Simulation summary

When an O atom (bonded to 3 Ga; 3.08 Å from the defect) at interstitial H (charge +1; as a hydroxyl; nearest metals Ga at 2.5 Å, Ga at 2.6 Å, In at 2.7 Å, Ga at 2.7 Å and In at 2.9 Å) in amorphous ternary oxide containing indium and gallium in a mole ratio of 1 to 2 is calculated with HSE06 on r²SCAN geometries (remark: such values missed their lab check; a learned potential made the glass; includes a lasting rearrangement of the glass), the ¹⁷O quadrupole coupling C_Q (eQV_zz/h) is 7.22 MHz. We ran HSE06 on r²SCAN geometries on an O atom (bonded to 1 In, 1 Ga and 1 Zn; 3.16 Å from the defect) at an O vacancy (charge +2; the missing O was bonded to 2 In and 1 Ga; nearest metals In at 2.2 Å, Ga at 2.5 Å, Zn at 3.2 Å, Zn at 3.3 Å and In at 3.3 Å) in amorphous 5:1:6 indium-gallium-zinc oxide (remark: such values missed their lab check; a learned potential made the glass; includes a lasting rearrangement of the glass) and found that its ¹⁷O quadrupole coupling C_Q (eQV_zz/h) is 4.48 MHz. When an O atom (bonded to 1 In, 1 Ga and 1 Zn at 1.88 to 2.09 Å) in low-density a-InGaZnO4 (ρ = 4.75 g/cm³) (defect-free, quenched sample 1) is calculated with r²SCAN with semicore states (remark: such values missed their lab check; a learned potential made the glass), the ¹⁷O quadrupole coupling C_Q (eQV_zz/h) is 4.58 MHz. We ran r²SCAN with semicore states on an O atom (bonded to 2 In, 1 Ga and 1 Zn at 1.85 to 2.28 Å) in amorphous 2:2:1 indium-gallium-zinc oxide (defect-free, quenched sample 3) (remark: such values missed their lab check; a learned potential made the glass) and found that its ¹⁷O quadrupole coupling C_Q (eQV_zz/h) is 2.85 MHz.